According to r²SCAN, ZrSi₂O₆ [P-31m] has a conduction-band effective mass of 1.08 m0.
According to EV93, ZrNiF₆ [R-3] (remark: doubtful) has a conduction-band effective mass of 1.83 m0.
According to DFT-LDA, HgAg₂SiSeTe₃ [Cm] (remark: doubtful: the gap is so narrow that the bands may be inverted) has a conduction-band effective mass of 0.07 m0.
According to optB88-vdW, ordered CsYMg₀.₅Zn₀.₅Se₃ [Amm2] has a conduction-band effective mass of 0.60 m0.
According to HSE06+D3(BJ), PtZrTiS₆ [P3m1] has a conduction-band effective mass of 0.65 m0.
At the DFT-LDA level, SnCa₃Se₄ [Cmmm] (remark: doubtful) shows a conduction-band effective mass of 0.43 m0.
At the LDA (VWN) level, BiRh₂Ti₂As [P-4m2] (remark: doubtful) shows a conduction-band effective mass of 0.67 m0.
According to HSE, CaAg2Se2 [P-3m1] has a conduction-band effective mass of 0.15 m0.
According to TASK, SrLiAs [P-6m2] has a conduction-band effective mass of 0.80 m0.
At the r²SCAN level, TiLa₂CaO₆ [C2/m] shows a conduction-band effective mass of 1.56 m0.
According to optB88-vdW, Ca₂SiSe₅ [Cm] has a conduction-band effective mass of 0.19 m0.
According to BLYP+D3(BJ), ordered ZnS₀.₈Te₀.₂ [I-4] has a conduction-band effective mass of 0.15 m0.
According to TASK, Ag2GaBO4 [I-4] has a conduction-band effective mass of 0.35 m0.
According to r²SCAN, ordered CdS₀.₂₅Se₀.₅Te₀.₂₅ [I-42m] has a conduction-band effective mass of 0.10 m0.
At the r2SCAN+SOC level, PbBe₃S₃Se [P3m1] (remark: doubtful: the gap is so narrow that the bands may be inverted) shows a conduction-band effective mass of 0.93 m0.
At the HISS level, PbCdSSe [P3m1] shows a conduction-band effective mass of 0.72 m0.